Simulation summary

1. Ti3NbFe2 (P4/mmm), (110) surface, 4.1 Å film: LDA (remark: doubtful: it includes the strain energy of another functional's geometry) surface energy 2.51 J/m²
2. Hf2Ir (I4/mmm), (001) surface, 10.4 Å film: PBEsol surface energy 2.20 J/m²
3. L12 Pt3V(311) surface, film 5.8 angstroms in thickness: r²SCAN (remark: doubtful) surface energy 2.26 J/m²
4. CrV11(010) surface (Cmmm), film 12.5 angstroms in thickness: LDA (remark: doubtful: it includes the strain energy of another functional's geometry) surface energy 2.81 J/m²
5. ZrIr2 (I41/amd), (001) surface, 6.2 Å film: PBEsol surface energy 2.66 J/m²
6. MnPt7Si2 (I4/mmm), (100) surface, 5.9 Å film: r2SCAN+rVV10 (remark: not the ground state; doubtful: it includes the strain energy of another functional's geometry) surface energy 2.25 J/m²
7. Sn6Ru4Ca(001) surface (I-42m), film 4.9 angstroms in thickness: PET-OMAD-S (machine-learned potential) surface energy 1.40 J/m²
8. AuScBaS3(110) surface (Cmcm), film 11.3 angstroms in thickness: PET-MAD-S 1.6 (machine-learned potential) surface energy 0.49 J/m²